First-principles data

Calculations on Ba2Nb2O7 (Cmc21) with GW (G₀W₀@r2SCAN) yield a calculated VBM–CBM gap of 4.59 eV. With r2SCAN, we obtain for MoTaTi2 (Immm) a 3d-projected local density of states at the Fermi level per eV per titanium atom of 1.22, a 5d-projected local density of states at the Fermi level per eV per tantalum atom of 0.77 and a 4d-projected local density of states at the Fermi level per eV per molybdenum atom of 0.47. Calculations on AgPd2Ti (P4/mmm) with r2SCAN yield a real permittivity ε′ at 633 nm of 9.0 and an ε2 at 633 nm of 28. With r2SCAN+rVV10, we obtain for AuBrI (P-1) an ε″ (interband, 3 eV) of 2.8 and an ε″ (interband, 5 eV) of 3.8. With HSE06, we obtain for Ba4CaH10 (R-3m) a calculated direct gap Eg^dir of 3.01 eV and a calculated band-gap energy (incl. SOC) of 1.66 eV. Calculations on Cs3RuF7 (P4/mbm) with r2SCAN yield an n-type DOS effective mass of 8.3 m_0, an effective conduction band density of states (300 K) of 6e+20 cm⁻³, an energy offset of the next same-spin conduction band of 0.00 eV, an absolute energy difference between the majority- and minority-spin conduction band edges of 1.97 eV, a hole DOS effective mass of 19 m_0 and a valence-band effective DOS at room temperature of 2.1e+21 cm⁻³. With r2SCAN, we obtain for LaCuAl (Pnma) a 3p orbital population per Al atom (occupied states) of 2.2 and an aluminum 3p band centre (filled states only, Fermi level at zero) of -2.03 eV. Calculations on the 155Gd Mössbauer effect in Br4Gd4Os (C2/c) with r2SCAN+rVV10 yield an average isomer shift relative to the SmPd3 source of 0.26 mm/s. With r2SCAN, we obtain for Lu2W3O12 (lutetium tungstate) (C2/c) a shear modulus of elasticity of 41.5 GPa, an E of 107 GPa, a transverse contraction ratio of 0.29, a ρ of 8.23 g cm⁻³, a B of 85.8 GPa and a universal anisotropic index of 0.53. With r2SCAN+rVV10, we obtain for C3H9AlCl2OSi (P21/c) an n-type DOS effective mass of 0.55 m_0, an effective conduction band density of states (300 K) of 1e+19 cm⁻³, an energy separation between the two lowest conduction bands of 0.52 eV, a hole eff. mass of 8.6 m_0, a hole DOS effective mass of 8.2 m_0 and a valence-band effective DOS at room temperature of 5.9e+20 cm⁻³. With r2SCAN, we obtain for AuOScY2 (P4/mmm) a zz component of the O electric-field-gradient tensor in its principal axis system of -0.08 ×10²¹ V/m², an O-site field-gradient asymmetry parameter of 0.00, a magnitude of the O quadrupole coupling constant of 0.048 MHz and a highest O NQR frequency of 0.014 MHz. Calculations on C2H11N2O4P (P21/c) with r2SCAN+rVV10 yield a mean Bader atomic volume of carbon of 7.8 Å³, a mean Bader atomic volume of hydrogen of 3.7 Å³, a mean Bader atomic volume of phosphorus of 2.9 Å³, a mean Bader atomic volume of oxygen of 17.4 Å³ and a mean Bader atomic volume of nitrogen of 13.2 Å³. Calculations on Li6Pt2O7 (P-1) with r2SCAN + SOC yield a r2SCAN gap with SOC of 1.63 eV. With r2SCAN+U+rVV10, we obtain for Cu3F12NpTl2 (R-3m) a minimum Cu–F interatomic distance of 1.90 Å, a minimum Np–F interatomic distance of 2.16 Å and a minimum Tl–F interatomic distance of 2.93 Å. With r2SCAN, we obtain for As2O8SrTi (C2/m) a rate of change of the band gap with pressure of 17.6 meV/GPa, a calculated bandgap volume deformation potential αV of -0.95 eV, a calculated direct-gap volume deformation potential aV of -1.13 eV and a B of 54.2 GPa. With r2SCAN, we obtain for CGeTaTi (P-6m2) a (ρλ)_max (worst transport axis) of 19.3 ×10⁻¹⁶ Ω m².